DFT results

Formula & Case & Functional & Remark & Result \\
\hline
CH$_{3}$NH$_{2}$* → CH$_{3}$NH* + H* on the Si-terminated C54-TiSi$_{2}$(111) surface & - & rev-vdW-DF2 & this method missed its lab check & activation barrier relative to the adsorbed reactant 0.81 eV; apparent activation barrier, referenced to the gas-phase reactant -0.05 eV \\
the reaction Al(acac)* → Al* + acac* on Mo(110) & acac: acetylacetonate & rev-vdW-DF2 & this method missed its lab check; DFT didn't follow the whole path & activation barrier relative to the adsorbed reactant 0.69 eV \\
RhHF$_{5}$* dissociation to RhF$_{5}$* + H* at the (111) surface of rhodium & - & rev-vdW-DF2 & this method missed its lab check & activation barrier relative to the adsorbed reactant 0.03 eV \\
the reaction CH3C(C)C(C)CH2* → CH2C(C)C(C)CH2* + H* on Ru(10-15) & - & r2SCAN+rVV10//rev-vdW-DF2 & the same calculation in rev-vdW-DF2 missed its lab check & activation barrier relative to the adsorbed reactant 0.79 eV \\
the reaction Ir(EtCp)(cod)* → Ir(cyclo[C(CHCH3)CHCHCHCH])(cod)* + H* on Ir(111) & cod: 1,5-cyclooctadiene & r2SCAN+rVV10//rev-vdW-DF2 & the same calculation in rev-vdW-DF2 missed its lab check & activation barrier relative to the adsorbed reactant 0.43 eV; apparent activation barrier, referenced to the gas-phase reactant -1.22 eV \\
reaction C5H6* → C5H5* + H* on the Si-terminated NbSi$_{2}$(10$\bar{1}$2) surface & - & r2SCAN+rVV10//rev-vdW-DF2 & the same calculation in rev-vdW-DF2 missed its lab check; the surface itself rearranges & activation barrier relative to the adsorbed reactant 1.00 eV; apparent activation barrier, referenced to the gas-phase reactant -0.60 eV \\
elementary step MoOI* + * → MoO* + I* on tetragonal MoSi$_{2}$(112) with Si termination & - & r2SCAN+rVV10//rev-vdW-DF2 & the same calculation in rev-vdW-DF2 missed its lab check & activation barrier relative to the adsorbed reactant 0.54 eV \\
the reaction CCHCHC* → 2 CHC* on Al/Ni-terminated NiAl(110) & - & RPBE//rev-vdW-DF2 & - & activation barrier relative to the adsorbed reactant 1.53 eV \\
the reaction PF* → F* + P* on Si-terminated Mo3Si(110) & - & r2SCAN+rVV10//rev-vdW-DF2 & the same calculation in rev-vdW-DF2 missed its lab check & activation barrier relative to the adsorbed reactant 0.04 eV \\
reaction Mo((CH3)3CN)2(HN(CH3)2)N* → Mo((CH3)3CN)2N* + HN(CH3)2* on Mo/N-terminated β-Mo2N(001) & - & rev-vdW-DF2 & this method missed its lab check; the program warned about an electronic state & activation barrier relative to the adsorbed reactant 0.27 eV \\
decomposition of adsorbed Al(Me-amd)(C$_{2}$H$_{5}$)$_{2}$ to surface-bound Al(Me-amd)(C$_{2}$H$_{5}$) and C$_{2}$H$_{5}$ fragments over Al/Sc-terminated Al$_{3}$Sc(111) & Me-amd: N,N'-dimethylacetamidinate & RPBE//rev-vdW-DF2 & the reactant is unbound in this method, so this means little & activation barrier relative to the adsorbed reactant 0.58 eV \\
reaction Ti(N(CH3)2)2* → Ti(N(CH3)2)* + N(CH3)2* on N/Ti-terminated TiN(100) & - & RPBE//rev-vdW-DF2 & - & activation barrier relative to the adsorbed reactant 2.11 eV \\